Task: estimate the DFT (r2SCAN) result for tetragonal SrLaAgZn (P4mm, no. 99).
Answer: (ρλ)_max (worst transport axis) 61.3 ×10⁻¹⁶ Ω m²

Task: estimate the DFT (r2SCAN) result for hexagonal Re6CoPd (P-6m2, no. 187).
Answer: (ρλ)_max (worst transport axis) 13.8 ×10⁻¹⁶ Ω m² and spin polarization P of the electric current 0.0 %

Task: estimate the DFT (r2SCAN) result for monoclinic V2RhPd6 (C2/m, no. 12).
Answer: (ρλ)_max (worst transport axis) 16.8 ×10⁻¹⁶ Ω m²

Task: estimate the DFT (r2SCAN) result for tetragonal Y3ZrZn2 (P4/mmm, no. 123).
Answer: (ρλ)_max (worst transport axis) 23.2 ×10⁻¹⁶ Ω m²

Q: What does r²SCAN+rVV10 give for BaYbMgAs2 (Cmc21)?
A: The (ρλ)_max (worst transport axis) is 655 ×10⁻¹⁶ Ω m².

Task: estimate the DFT (r2SCAN) result for tetragonal Sc5CuGa4 (P4/mmm, no. 123).
Answer: (ρλ)_max (worst transport axis) 25.8 ×10⁻¹⁶ Ω m²

Task: estimate the DFT (r2SCAN) result for orthorhombic SmPdAl (Pnma, no. 62).
Answer: (ρλ)_max (worst transport axis) 27.6 ×10⁻¹⁶ Ω m²

Task: estimate the DFT (r2SCAN) result for tetragonal YZn6Ga2 (P4/mmm, no. 123).
Answer: (ρλ)_max (worst transport axis) 15.8 ×10⁻¹⁶ Ω m²

Task: estimate the DFT (r2SCAN) result for tetragonal Y2PtAu3Ga4 (P-4m2, no. 115).
Answer: (ρλ)_max (worst transport axis) 18.3 ×10⁻¹⁶ Ω m²

Q: What does DFT (r2SCAN) give for V3WMn2 (P4/mmm)?
A: The (ρλ)_max (worst transport axis) is 108 ×10⁻¹⁶ Ω m².

Q: What does DFT (r2SCAN) give for BaCu6Ge2 (P4/mmm)?
A: The (ρλ)_max (worst transport axis) is 32.0 ×10⁻¹⁶ Ω m².

Q: What does DFT (r2SCAN) give for trigonal MnNi3Al2 (P-3m1, no. 164)?
A: The (ρλ)_max (worst transport axis) is 17.2 ×10⁻¹⁶ Ω m².